DFT results

We ran hybrid DFT (HSE06) on a neutral Yb-on-Pt antisite in YbPtSb (F-43m) (24-atom cell, from the pure elements) (remark: doubtful: it includes the strain energy of another functional's geometry) and found that its defect formation enthalpy ΔHf is 2.49 eV.
We ran DFT-LDA on C substituting for N (site 2 of 4) in Ga5N4As (R3m) (1 in 16) (remark: doubtful: it includes the strain energy of another functional's geometry) and found that its substitutional energy is 1.80 eV.